Calculated properties

Within r²SCAN+rVV10, Nb3Se8Cl4 (P-1) is found to have an average surface energy γ_avg of the Wulff particle of 0.20 J/m^2, a relative area of the most exposed facet family in the Wulff construction of 39 %, a flatness of the crystal's equilibrium form of 1.51, a particle elongation (Gibbs–Wulff construction) of 1.61, a degree of sphericity of the equilibrium crystal habit of 0.83 and a formation energy at a particle size of 5 nm of -0.930 eV per atom.